Calculated properties

| crystal | space group | system | method | remark | mean electron effective mass [electron masses] |
|---|---|---|---|---|---|
| Mo₃WS₈ | #44 | +1.5% axial strain along [001] at fixed cross-section | GFN1-xTB (tight binding) | - | 0.80 |
| GeSi₄ | #160 | +1.5% (0001) biaxial strain, out-of-plane dimension fixed | PBEsol | - | 0.27 |
| GeSi₂N₄ | #6 | +1.6% axial strain along [001] at fixed cross-section | GFN1-xTB (tight binding) | - | 0.90 |
| MgZn₄O₅ | #160 | +1% biaxial strain parallel to (0001) | PBEsol | - | 0.17 |
| CsHSO4 | P21/c | -1% biaxial strain in the (100) plane | PBE+D3(BJ) | - | 0.48 |
| Rh₂O₃ | #167 | +1.6% biaxial strain parallel to (0001) | PBE | - | 2.17 |
| Zn₂Sn₃O₈ | #186 | - | PBEsol | - | 0.21 |
| SnGeSiSe₆ | #3 | +0.8% biaxial strain parallel to (100) | PBEsol | doubtful: the gap is so narrow that the bands may be inverted | 0.08 |
| GeSi3O8 | C2/m | -0.5% biaxial strain in the (100) plane | PBEsol | - | 0.45 |
| Cs₂Pb₂Cl₃Br₃ | #115 | - | PBE+D3(BJ) | - | 0.23 |
| Hf₂ZrTiO₈ | #121 | +2% [110] uniaxial strain | r2SCAN | doubtful | 2.47 |
| Al₂SnO₅ | #63 | +0.8% biaxial strain parallel to (001) | PBEsol | - | 0.37 |